Simulation summary

PET-MAD-S 1.6+D3(BJ) (machine-learned potential) gives monoclinic W4S7Te [Cm] (uniaxial strain ∥ [100]: +1.6%, transverse dimensions constant) a total energy per atom referenced to zero strain of 3.482 meV per atom and a σ (uniaxial, tension positive) of 3.612 GPa.

r2SCAN+rVV10 predicts that trigonal TiHf2Se6 [P-3m1] has a calculated band gap of 0.22 eV.

GGA-PBE gives orthorhombic FeGeSi [Ima2] (ferromagnetically ordered) a magnetic moment per atom of 0.33 μB/atom.

PET-OMat-S (machine-learned potential) gives hexagonal Ga4TiSr [P6/mmm] a C44 of 37.37 GPa, a polycrystalline Poisson's ratio ν (Hill average) of 0.264, a longitudinal wave velocity of the polycrystalline aggregate of 4.266 km/s, a transverse sound velocity vt of the polycrystalline aggregate of 2.416 km/s and an elastic Debye temperature θD of 290.1 K.

GGA-PBE predicts that orthorhombic TaY3O7 [Cmme] has a structural energy difference relative to the C2221 form of 277.2 meV per atom.

PBE+D3 gives orthorhombic Zn3SeTe2 [Cmc21] (biaxial ε∥ = +1.5%, (001) plane) a volume of 27.8 Å3/atom.

GGA-PBE gives gamma-magnesium dihydride [Pbcn] (+2% biaxial strain parallel to (001), zero out-of-plane strain) a calculated minimum direct band gap of 3.737 eV.

GGA-PBEsol gives trigonal NbTiZrN3 [P3m1] a DOS near EF (about ±0.2 eV) of 0.395 states/eV per atom.